harmonic transition-state theory on optB88-vdW//rev-vdW-DF2 predicts that breakdown of CCN already adsorbed on Al/Co-terminated CoAl(110) into CN* and adsorbed C (remark: the same calculation in rev-vdW-DF2 missed its lab check on barriers) has a log10 of the forward rate constant in s⁻¹ (200 °C) of 0.3, a log10 of the forward rate constant in s⁻¹ (300 °C) of 2.5, a log10 of the forward rate constant in s⁻¹ (400 °C) of 4.0 and a log10 of the backward rate constant in s⁻¹ (300 °C, per site at unit coverages) of -1.0.
harmonic transition-state theory on RPBE//rev-vdW-DF2 gives the surface step Al(CH3)2Cl* + TaBr5* → Al(CH3)2BrCl* + TaBr4* on the aluminum-terminated (110) face of Al3Ta (remark: further bonds break past the saddle) a log10 of the forward rate constant in s⁻¹ (200 °C, per site at unit coverages) of 0.8, a log10 of the forward rate constant in s⁻¹ (300 °C, per site at unit coverages) of 2.8, a log10 of the forward rate constant in s⁻¹ (400 °C, per site at unit coverages) of 4.2 and a log10 of the backward rate constant in s⁻¹ (300 °C, per site at unit coverages) of -7.6.